Computed values

Compound  System  Theory  Remark  Result
bilayer of GaSe-type GaInSe2 (Se-In-Ga-Se from the bottom) on ZrSe2 in AbC BccB stacking  site letters run upward, cations lowercase and anions uppercase, layers constrained to equal in-plane lattice constants  HSE06-D3(BJ) on r2SCAN+rVV10 geometries  not checked against measurements; sensitive to the layer spacing, which this method didn't relax  energy relative to AbC AbbA stacking 23.12 meV per unit cell
bilayer of GaSe-type GaInS2 (S-In-Ga-S from the bottom) on ZrS2 in AbC CaaC stacking  site letters run upward, cations lowercase and anions uppercase, layers constrained to equal in-plane lattice constants  rev-vdW-DF2  not checked against measurements  energy relative to AbC AbbA stacking 71.93 meV per unit cell; interlayer distance between facing atomic planes 3.528 Å; Δφ (electrostatic potential in vacuum, above minus below) 452.7 mV
a bilayer of GaSe-type GaInS2 (S-Ga-In-S from the bottom) on HfSe2 midway between AbC AbbA and AbC BccB stacking  sites lettered from the bottom, anions in capitals, strained to a common lattice  LDA  not checked against measurements  energy relative to AbC AbbA stacking 30.97 meV per unit cell; interlayer distance between facing atomic planes 3.071 Å; Δφ (electrostatic potential in vacuum, above minus below) -335.1 mV